r²SCAN+D3(BJ) run on AlInN2 (P4/mmm) (remark: doubtful: it includes the strain energy of another functional's geometry) finished: excess enthalpy over a mechanical mixture of Fm-3m AlN and Fm-3m InN = 328.7 meV per atom
PBE run on cubic Al3 In1 N4 (Pm-3m, No. 221) finished: excess enthalpy over a mechanical mixture of Fm-3m AlN and Fm-3m InN = 264.7 meV per atom
r²SCAN+D3(BJ) run on cubic Al1 In3 N4 (Pm-3m, No. 221) (remark: doubtful: it includes the strain energy of another functional's geometry) finished: excess enthalpy over a mechanical mixture of Fm-3m AlN and Fm-3m InN = 212.7 meV per atom